Simulation summary

r²SCAN run on tetragonal Be36VTa8Mg2C28 (space group No. 123) finished: crystal density = 6.10 g/cm³, energy relative to competing phases = 30 meV atom⁻¹, E_coh = 5.96 eV/atom, DOS at E_F = 0.09 per eV per atom
r²SCAN run on monoclinic ScLaSr2O5 (space group No. 4) finished: V/N = 15.5 Å^3/atom
r²SCAN+U+rVV10 run on monoclinic TiGa2O4Se (space group No. 5) finished: V/N = 13.3 Å^3/atom
r²SCAN+U run on Ni2ZrO4 (space group P2/c) (remark: the magnetic order is undecided) finished: largest local moment = 1.66 μB, μ_0M = 0.12 T, energy change from FM to the most stable non-FM ordering = -88 meV per magnetic atom